Within WC, ordered W0.8Mo0.2N (space group P-6m2, #187) (under uniaxial strain of +1% in the [0001] direction) is found to have an electronic density of states near the Fermi level (within about 0.2 eV) of 0.536 states/eV per atom.

rock-salt GaAs (space group Fm-3m, #225) was studied in rSCAN, where its electronic density of states near the Fermi level (within about 0.2 eV) equals 0.532 states/eV per atom and its Fermi-surface average of vF equals 9.339 10⁵ m/s.

Within RPBE+SOC, MoNbAs4 (space group Cm, #8) is found to have an electronic density of states near the Fermi level (within about 0.2 eV) of 0.491 states/eV per atom.

ordered Ta0.5Nb0.5N (space group P-6m2, #187) (-3.6% biaxial (0001) strain at constant perpendicular cell length) was studied in PBE, where its electronic density of states near the Fermi level (within about 0.2 eV) equals 0.063 states/eV per atom, its E_strain equals 78.76 meV atom⁻¹ and its average in-plane normal stress (+ tensile, − compressive) equals -34.27 GPa.

Within PBEsol, GaAgY2 (space group P4/mmm, #123) (under an applied pressure of 3 GPa) is found to have an electronic density of states near the Fermi level (within about 0.2 eV) of 0.650 states/eV per atom and a Fermi-surface average of vF of 3.441 10⁵ m/s.

ordered PtGe0.5Si0.5 (space group Pmc21, #26) (under +2.25% shear between [001] and [100]) was studied in RPBE, where its electronic density of states near the Fermi level (within about 0.2 eV) equals 0.232 states/eV per atom.

CSi7 (space group P3m1, #156) was studied in r2SCAN+rVV10, where its electronic density of states near the Fermi level (within about 0.2 eV) equals 0.066 states/eV per atom.

Within PW91, ordered Hf0.25Zr0.25Ti0.5Si (space group Pm, #6) (biaxial ε∥ = +2.4%, (001) plane) is found to have an electronic density of states near the Fermi level (within about 0.2 eV) of 0.293 states/eV per atom.

Within PBE+D3(BJ), HfPd2Te4Se2 (space group P3m1) is found to have an electronic density of states near the Fermi level (within about 0.2 eV) of 0.483 states/eV per atom.

Within r²SCAN, ordered CdS0.5Se0.25Te0.25 (space group Pmmm, #47) is found to have an electronic density of states near the Fermi level (within about 0.2 eV) of 0.085 states/eV per atom.

PtNi3Al4 (space group P4/mmm) was studied in PBEsol, where its electronic density of states near the Fermi level (within about 0.2 eV) equals 0.409 states/eV per atom.

NiCoTiSi6 (space group I4mm, #107) (under an applied pressure of 6 GPa) was studied in PBE, where its electronic density of states near the Fermi level (within about 0.2 eV) equals 0.321 states/eV per atom.